We ran DFT-r2SCAN on an In atom (bonded to 5 O; 3.21 Å from the defect) at interstitial H (charge +1; as a hydroxyl; nearest metals Zn at 2.3 Å, Zn at 2.4 Å, Ga at 2.5 Å, Ga at 2.8 Å and In at 3.2 Å) in amorphous InGaZnO4 quenched at 270 K/ps (remark: such values missed their lab check, which had only other elements; a learned potential made the glass) and found that its quadrupole coupling C_Q of ¹¹⁵In is 367 MHz and its field-gradient asymmetry η is 0.20.
We ran HSE06 on r²SCAN geometries on an In atom (bonded to 6 O; 3.01 Å from the defect) at interstitial H (charge -1; as a hydroxyl; nearest metals Ga at 2.4 Å, Ga at 2.5 Å, In at 2.7 Å, Ga at 2.8 Å and In at 3.0 Å) in amorphous indium gallium oxide with an atomic In:Ga ratio of 3:1 (remark: such values missed their lab check, which had only other elements; a learned potential made the glass; it may ionize in a larger cell; metals trap two of the electrons, and in HSE06 such forms are almost never as stable as charge +1; includes a lasting rearrangement of the glass) and found that its quadrupole coupling C_Q of ¹¹⁵In is 226 MHz.
We ran LAK on r²SCAN geometries on an In atom (bonded to 5 O; 3.54 Å from the defect) at an O vacancy (charge 0; the missing O was bonded to 2 In, 1 Ga and 1 Zn; nearest metals Zn at 1.5 Å, In at 1.9 Å, Ga at 2.5 Å, In at 2.6 Å and Zn at 3.1 Å) in amorphous In-Ga-Zn oxide (In:Ga:Zn = 2:1:2) (remark: such values missed their lab check, which had only other elements; a learned potential made the glass) and found that its quadrupole coupling C_Q of ¹¹⁵In is 252 MHz.
When an In atom (bonded to 5 O and 1 H; to 5 O without the defect; 2.24 Å from the defect) at an O vacancy holding one H (charge -1; as H on metal; the missing O was bonded to 3 In and 1 Zn; nearest metals Zn at 1.9 Å, In at 2.2 Å, In at 2.2 Å, In at 2.8 Å and Zn at 3.5 Å) in In-Ga-Zn oxide (amorphous, 2:1:1 metal atomic ratio) is calculated with DFT-r2SCAN (remark: such values missed their lab check, which had only other elements; a learned potential made the glass; it may ionize in a larger cell; metals trap two of the electrons, and in HSE06 such forms are almost never as stable as charge +1), the quadrupole coupling C_Q of ¹¹⁵In is 225 MHz and the field-gradient asymmetry η is 0.73.
We ran DFT-r2SCAN on an In atom (bonded to 6 O; to 5 O without the defect; 2.80 Å from the defect) at interstitial H (charge -1; as a hydroxyl; nearest metals Zn at 2.4 Å, Zn at 2.7 Å, In at 2.7 Å, In at 2.7 Å and In at 2.8 Å) in In-Ga-Zn oxide (amorphous, 1:3:6 metal atomic ratio) (remark: such values missed their lab check, which had only other elements; a learned potential made the glass; metals trap two of the electrons, and in HSE06 such forms are almost never as stable as charge +1; includes a lasting rearrangement of the glass) and found that its quadrupole coupling C_Q of ¹¹⁵In is -151 MHz and its field-gradient asymmetry η is 0.25.
We ran HSE06 on r²SCAN geometries on an In atom (bonded to 6 O; 3.09 Å from the defect) at an O vacancy holding two H (charge +2; as one H on metal and a hydroxyl; the missing O was bonded to 4 In; nearest metals In at 2.1 Å, In at 2.2 Å, In at 2.3 Å, In at 2.6 Å and In at 3.6 Å) in amorphous indium gallium oxide with an atomic In:Ga ratio of 2:1 (remark: such values missed their lab check, which had only other elements; a learned potential made the glass) and found that its quadrupole coupling C_Q of ¹¹⁵In is -171 MHz.
When an In atom (bonded to 5 O; to 6 O without the defect; 2.52 Å from the defect) at an O vacancy (charge 0; the missing O was bonded to 3 In; nearest metals In at 2.0 Å, Zn at 2.2 Å, In at 2.4 Å, In at 2.5 Å and In at 2.9 Å) in In-Ga-Zn oxide (amorphous, 5:1:3 metal atomic ratio) is calculated with DFT-r2SCAN (remark: such values missed their lab check, which had only other elements; a learned potential made the glass; the structure isn't a minimum in HSE06; it may ionize in a larger cell), the quadrupole coupling C_Q of ¹¹⁵In is 158 MHz and the field-gradient asymmetry η is 0.89.
We ran LAK on r²SCAN geometries on an In atom (bonded to 6 O; 2.97 Å from the defect) at an O vacancy holding two H (charge +2; as one H on metal and a hydroxyl; the missing O was bonded to 3 In; nearest metals In at 2.0 Å, In at 2.3 Å, In at 2.6 Å, In at 2.9 Å and In at 3.3 Å) in amorphous In-Ga-Zn oxide (In:Ga:Zn = 5:1:6) (remark: such values missed their lab check, which had only other elements; a learned potential made the glass) and found that its quadrupole coupling C_Q of ¹¹⁵In is 132 MHz.